Al<sub>6</sub>As<sub>5</sub>Sb (C222), Sb<sub>Al</sub><sup>0</sup> (next to 4 As), 24-atom cell
functional: LAK
calculated maximum gap around the Fermi energy: 0.625 eV
calculated E<sub>gap</sub> (HOMO-LUMO): 0.000 eV

GeTi<sub>3</sub>O<sub>8</sub> (P2/m), H<sub>O</sub> (site 1 of 4), 6.25% H
functional: r²SCAN
calculated maximum gap around the Fermi energy: 1.912 eV
calculated E<sub>gap</sub> (HOMO-LUMO): 0.000 eV